formula  space group  case  measured  method  result
CsAgF3 perovskite  I4/mcm  -  a = 6.489, c = 8.52 Å (tetragonal distorted perovskite)  DFT (PBE)  lattice constant a 6.540 Å; lattice constant c 8.790 Å
orthorhombic silver copper oxide (AgCuO)  Cmme  Pb on the Ag site, 1 out of 8  -  DFT (PBE)  lattice constant a 6.081 Å; lattice constant b 7.579 Å; lattice constant c 4.312 Å; mean distance from the doped site to its 2 nearest neighbours 2.465 Å; change in volume per atom 3.400 %
monoclinic CoNi3Ge2Si2  Pm  Ga on the Ge site (6-fold site), 25% Ga doping  -  DFT (PBEsol)  lattice constant a 5.306 Å; lattice constant b 3.208 Å; lattice constant c 5.795 Å; mean distance from the doped site to its 6 nearest neighbours 2.409 Å; change in volume per atom -0.166 %
trigonal Ga5BAs6  P3m1  Be on the B site, 1 out of 4  -  DFT (PBEsol)  lattice constant a 3.935 Å; lattice constant c 19.32 Å; mean distance from the doped site to its nearest neighbour 2.196 Å; change in volume per atom 0.488 %
2H-MoS2  P6_3/mmc  I on the S site, 25% I doping  -  PBE+D3(BJ)  lattice constant a 3.222 Å; lattice constant c 12.75 Å; mean distance from the doped site to its 3 nearest neighbours 2.839 Å; change in volume per atom 10.71 %
rhombohedral indium gallium selenide (InGaSe2)  R3m  Pb on the In site, 1 out of 7  -  PBE+D3(BJ)  lattice constant a 3.916 Å; lattice constant c 24.44 Å; mean distance from the doped site to its 4 nearest neighbours 2.800 Å; change in volume per atom 1.443 %
tetragonal strontium hafnium titanium oxide (Sr2HfTiO6)  I4/m  Nb on the Hf site, 1 out of 4  -  DFT (PBEsol)  lattice constant a 5.593 Å; lattice constant c 8.026 Å; mean distance from the doped site to its 6 nearest neighbours 1.997 Å; change in volume per atom -0.450 %
trigonal InGa3Se2S2  P3m1  Te on the S site (next to 3 Ga), 1 out of 8  -  PBE+D3(BJ)  lattice constant a 3.777 Å; lattice constant c 16.17 Å; mean distance from the doped site to its 3 nearest neighbours 2.640 Å; change in volume per atom 2.780 %